First-principles data

Compound	Space group	Case	Method	Remark	Result
removal of one oxygen atom from an isolated IrOI molecule to leave IrI	-	-	B2GP-PLYP-D3(BJ)//ωB97X-D3(BJ)	not checked against measurements; a ground state's spin is unsure	D_0 5.08 eV
clean β-Si3N4(0001) surface	-	Hf atom (bonded to 4 N, and to 3 N of the surface) of intact adsorbed Hf(NMe2)4, adsorbed at a surface density of 0.67 × 10¹⁴ per cm²	r2SCAN ΔSCF on r2SCAN+rVV10 geometries	not checked against measurements; the surface is metastable, as it has a lower form; partly dissociated, with a bond stretched by over 18%; less sure, as electrons probably drifted into a level that the hole pulls down; less sure for a transition metal in a compound	change in hafnium 4f7/2 binding energy from Hf bound to 4 N in tetrakis(dimethylamino)hafnium gas 1.91 eV; final-state (screening) part of the Hf 4f7/2 shift (relative to Hf bonded to 4 N in gaseous Hf(NMe2)4) -1.28 eV
a single H adatom on Mo(110)	-	-	transition-state theory on r2SCAN+rVV10	this method missed its lab check on barriers	per-path rate constant for hopping in the lowest-barrier direction at 25 °C 2.3e+11 s⁻¹; per-path rate constant for hopping in the lowest-barrier direction at 100 °C 5.3e+11 s⁻¹
the gas-phase dissociative electron attachment e⁻ + Hf(NMe2)3(OH) → Hf(NMe2)2(OH) + NMe2⁻	-	-	B2GP-PLYP-D3(BJ)//ωB97X-D3(BJ)	not checked against measurements	thermodynamic energy threshold E_thr at 0 K 3.71 eV
gaseous RuF4	-	name: ruthenium tetrafluoride	CCSD(T)//ωB97X-D3(BJ)	not checked against measurements; a ground state's spin is unsure	adiabatic ionisation energy 11.76 eV
amorphous 2:2:1 indium-gallium-zinc oxide	-	Ga atom (bonded to 4 O; 3.08 Å from the defect) at interstitial H (charge -1; as a hydroxyl; nearest metals Ga at 2.6 Å, In at 2.6 Å, Ga at 2.6 Å, In at 2.7 Å and Ga at 3.1 Å)	DFT-r2SCAN	not checked against measurements; a learned potential made the glass; it may ionize in a larger cell; metals trap two of the electrons, and in HSE06 such forms are almost never as stable as charge +1; without the cell's charged background, about 0.2 eV higher per unit of positive charge; with the core hole its sign may differ	initial-state Ga 1s core-level binding energy shift relative to the Ga average in the defect-free film 0.40 eV; initial-state Ga 1s core-level shift (CLS) from the same atom's binding energy in the pristine structure 0.06 eV
dinickel silicide (Ni2Si)	Pnma	isolated [010] nanowire with a diameter of 0.57 nm, made, 9-atom Ni6Si3 repeat unit, axial transport at 300 K	RPBE on rescaled r2SCAN geometries	not checked against measurements	ballistic Landauer conductance at μ − EF = -0.2 eV 2.68 G₀; ballistic Landauer conductance at μ − EF = -0.1 eV 2.69 G₀; ballistic Landauer conductance at μ − EF = +0.1 eV 1.42 G₀; ballistic Landauer conductance at μ − EF = +0.2 eV 3.72 G₀
hydroxyl-covered monoclinic ZrO2(-111) with 4.5 bridged OH groups per nm²	-	band of the Si-O stretch of O bonded to Si and two Zr (mixed with the skeletal bend at Si bonded to three C and O; one mode per cell) at the reacting site after the step O-H* + SiMe3(NMe2) → O-SiMe3* + HNMe2, simulation cell of 1.3 nm²	DFT-PBEsol	such values missed their lab check in r2SCAN+rVV10; the product may have lower forms	band position (harmonic approximation) 867 cm-1
amorphous 1:2:1 indium-gallium-zinc oxide	-	In atom (bonded to 5 O and 1 H; to 6 O without the defect; 2.05 Å from the defect) at an O vacancy holding one H (charge -1; as H on metal; the missing O was bonded to 2 In and 1 Ga; nearest metals Ga at 1.6 Å, In at 1.9 Å, In at 2.3 Å, In at 3.2 Å and Zn at 3.3 Å)	LAK on r2SCAN geometries	such values missed their lab check, which had only other elements; a learned potential made the glass; metals trap two of the electrons, and in HSE06 such forms are almost never as stable as charge +1	quadrupole coupling constant C_Q of ¹¹⁵In -137 MHz
Si(110), with one H on each top Si atom	-	etch step (*Si)(*SiH)2SiF + F2(g) → (*SiH)2SiF2 + *SiF (F2 breaking the Si-Si back bond), 1.25 nm² cell	RPBE//r2SCAN+rVV10	not checked against measurements	product energy relative to the separated reactants -6.75 eV
SiN* + * → N* + Si* on Ru(10-15), with * a surface site	-	-	rev-vdW-DF2	not checked against measurements	energy of reaction with all species adsorbed separately -0.68 eV
CH3C(C)O adsorbed on Rh(111)	-	-	r2SCAN+rVV10//rev-vdW-DF2	the same calculation in rev-vdW-DF2 missed its lab check; the slab's lower magnetic state isn't used	ΔE_form with CH4, H2O and H2 gases as the energy reference 3.17 eV